Formula  Symmetry  System  Functional  net magnetic moment μ [Bohr magnetons per atom]
Cr1 Hf3 N4 Ti1  Cm, monoclinic  -  r²SCAN  0.15
Cl6 Ge1 K1 V1  P312, trigonal  (11-20) facet, t_film = 6.5 Å  LDA  0.22
Al4 Co1 Ir1 Rh2  R-3m, rhombohedral  (10-10) facet, t_film = 3.6 Å  HSE06  0.21
Cu2 Ga1 Mn1  Fm-3m, cubic  -  BEEF-vdW  0.88